r²SCAN+D4 gives rhombohedral ordered In0.6Ga0.2Al0.2P (space group R3m) a hole eff. mass (directional harmonic avg.) of 0.244 m0.
GGA-PBEsol gives tetragonal BeCdGe2P4 (space group I-4) a hole eff. mass (directional harmonic avg.) of 0.223 m0, a Hill-averaged shear modulus GH of 48.10 GPa, a polycrystalline Young's modulus (Hill) of 120.4 GPa, a single-crystal elastic constant C11 of 124.9 GPa and a single-crystal elastic constant C12 of 57.67 GPa.